First-principles data

We ran DFT (LDA) on C<sub>2</sub>H<sub>6</sub>O<sub>6</sub> (P2<sub>1</sub>/c, monoclinic) (under an applied pressure of 3 GPa) and found that its calculated E<sub>g</sub>^dir is 3.723 eV.
When In3GaNSb3 (Pm) is calculated with DFT (r2SCAN), the mean bond length between the N site and its 4 nearest neighbours is 2.231 Å.
When elemental iron (Fm-3m, cubic) (spin arrangement: tetrahedral) is calculated with AM05 (remark: doubtful: it includes the strain energy of another functional's geometry), the energy difference E − E(ferromagnetic start) is -16.77 meV per Fe atom.
We ran HLE16 on CdZnPbO<sub>4</sub> (P2/m, monoclinic) and found that its strong-absorption edge at α = 10 × 10⁴ cm⁻¹ is 2.429 eV, its power reflection coefficient at 589 nm is 18.02 %, its refractive index n (λ = 589 nm) is 2.419, its imaginary part of the refractive index at 589 nm is 0.337, its refractive index n (λ = 193 nm) is 1.788 and its imaginary part of the refractive index at 193 nm is 0.775.
When Pd2SeS3 (P21) (-2.4% biaxial strain in the (001) plane) is calculated with M06-SX, the calculated bandgap energy is 1.7 eV.
When YOs<sub>2</sub>GeP (I4mm, tetragonal) is calculated with OFR2, the density of electronic states g(E) within roughly 0.2 eV on either side of the Fermi level is 0.364 states/eV per atom.
We ran PET-OMat-S (machine-learned potential) on Cu2ZnGeS3Te (Cm) (P1 ordering, 50% unlike pairs) and found that its average volume per atom is 21 Å³ per atom.
We ran DFT (LDA) on Ti2MnAu9 (P4/mmm) (remark: doubtful: it includes the strain energy of another functional's geometry) and found that its heat of formation is 0.0 eV/atom.
We ran rVV10 on C<sub>20</sub>H<sub>28</sub>Cl<sub>2</sub>O<sub>4</sub> (P2<sub>1</sub>/c, monoclinic) and found that its average volume per atom is 9 Å³ per atom.
When L12 TaRh<sub>3</sub> is calculated with DFT (LDA), the heat of formation is -0.6 eV/atom.
When CoZrO<sub>3</sub> (R-3, rhombohedral) is calculated with MACE-MPA-0 (machine-learned potential), the polycrystalline shear modulus in the Voigt-Reuss-Hill approximation is 57.67 GPa, the Hill Young's modulus E<sub>H</sub> is 154.2 GPa, the C11 is 261.5 GPa, the C12 is 145.4 GPa, the C13 is 102.1 GPa and the C33 is 214.1 GPa.
We ran DFT (PBEsol) on Pb<sub>2</sub>CdSSe<sub>2</sub> (I4mm, tetragonal) and found that its density of electronic states g(E) within roughly 0.2 eV on either side of the Fermi level is 0.074 states/eV per atom.
We ran DFT (LDA) on Mg<sub>2</sub>ZnO<sub>3</sub> (P2<sub>1</sub>/m, monoclinic) (remark: doubtful: it includes the strain energy of another functional's geometry) and found that its heat of formation is -2.5 eV/atom.
When Cd<sub>3</sub>Hg<sub>2</sub>Zn<sub>3</sub>S<sub>8</sub> (P3m1, trigonal) is calculated with PET-OMat-S (machine-learned potential), the heat of formation is -0.5 eV/atom.
When TiVCr<sub>2</sub>N<sub>4</sub> (Pmmm, orthorhombic) is calculated with LAK, the density of electronic states g(E) within roughly 0.2 eV on either side of the Fermi level is 0.469 states/eV per atom, the spin polarisation in the vicinity of the Fermi level is 4.16 % and the maximum spin magnetic moment on a single atom is 2.720 Bohr magnetons.
We ran hybrid DFT (HSE06) on Hf2TaB6 (P6/mmm) and found that its average volume per atom is 10 Å³ per atom.
When C<sub>38</sub>H<sub>52</sub>N<sub>2</sub>O<sub>2</sub> (P-1, triclinic) is calculated with r2SCAN+D4 (remark: doubtful: it includes the strain energy of another functional's geometry), the heat of formation is -0.2 eV/atom.
When YbCu<sub>2</sub> (Fd-3m, cubic) is calculated with DFT (r2SCAN) (remark: doubtful: two programs disagree under PBEsol), the density of electronic states g(E) within roughly 0.2 eV on either side of the Fermi level is 0.671 states/eV per atom.
We ran rev-vdW-DF2 on Ge<sub>2</sub>ZrF<sub>8</sub> (C2/m, monoclinic) (uniaxial [010] strain of +0.5%) and found that its calculated bandgap energy is 4.4 eV.
When BaRu<sub>2</sub>SbP (I4mm, tetragonal) is calculated with hybrid DFT (HSE06), the calculated bandgap energy is 0.0 eV.
When HfTi<sub>3</sub>Co<sub>2</sub>Au<sub>2</sub> (Cm, monoclinic) is calculated with WC, the calculated bandgap energy is 0.0 eV.
We ran DFT (r2SCAN) on ScLaRu<sub>2</sub>O<sub>6</sub> (C2/m, monoclinic) and found that its density of electronic states g(E) within roughly 0.2 eV on either side of the Fermi level is 0.494 states/eV per atom.
When Hf<sub>2</sub>CSe MAX phase ((0001) plane strained biaxially by +2.4%) is calculated with SCAN, the average volume per atom is 16 Å³ per atom.
We ran MACE-MPA-0 (machine-learned potential) on PbMg2O3 (Immm) (remark: without LO-TO splitting) and found that its highest-frequency Γ mode without LO–TO splitting is 485 cm⁻¹.
We ran hybrid DFT (HSE06) on PdCuIn<sub>2</sub> (P-6m2, hexagonal) and found that its average volume per atom is 18 Å³ per atom.
When Mg<sub>8</sub>Pt<sub>4</sub>Pd<sub>2</sub>ZnAu (P2/m, monoclinic) is calculated with hybrid DFT (HSE06), the calculated bandgap energy is 0.0 eV.
We ran DFT (PBEsol) on CeLi2In (Fm-3m) and found that its average volume per atom is 21 Å³ per atom.
We ran hybrid DFT (HSE06) on YbNbO4 (I41/amd) and found that its average volume per atom is 14 Å³ per atom.
We ran DFT (PBEsol) on RhAsS (Pmn21) (remark: doubtful: the gap is so narrow that the bands may be crossed or inverted) and found that its calculated E<sub>g</sub>^dir is 1.030 eV.
When NaBrF6 (R-3m) is calculated with hybrid DFT (HSE06), the calculated bandgap energy is 4.9 eV.
We ran r2SCAN+rVV10 on Ca<sub>2</sub>MgAg<sub>4</sub>In<sub>3</sub> (P-4m2, tetragonal) and found that its average volume per atom is 23 Å³ per atom.
When Ba5As2OSe (P4/mmm) is calculated with hybrid DFT (HSE06), the calculated bandgap energy is 1.3 eV.